Calculated properties

We ran r²SCAN on a (100) slab of GaMoO2 (P2/c, No. 13) and found that its r2SCAN-calculated hydrogen adsorption energy ΔE_H is 1.31 eV.
We ran r2SCAN+U on CdFe16Ge7O32 (Cm, No. 8) and found that its N(E_F) is 0.22 per eV per atom.
When Ba20OTe19 (P-1, No. 2) is calculated with r2SCAN+rVV10, the ρ_calc is 5.03 g/cc, the ΔE vs. competing phases is 39 meV/atom and the cohesive energy of the solid is 4.49 eV atom⁻¹.
We ran r²SCAN on Pd3Al5 (R-3m) and found that its ρ_calc is 5.74 g/cc, its ΔE vs. competing phases is 34 meV/atom, its cohesive energy of the solid is 4.50 eV atom⁻¹ and its N(E_F) is 0.35 per eV per atom.
When Na3LiMg(SO4)3 (Ia-3, No. 206) is calculated with r²SCAN, the magnetic moment is 0.00 μB/atom.
When Pd5RhTe4 (C2, No. 5) is calculated with GGA-PBEsol, the E_form is -0.36 eV atom⁻¹.
We ran r²SCAN on LaMgNi4 (F-43m) (remark: the magnetic order is undecided) and found that its magnetic moment is 0.12 μB/atom.
We ran r²SCAN on Zr5Al2C3 (R-3m, No. 166) and found that its energy cost of the most favourable interchange of two atoms of different species is 3.21 eV.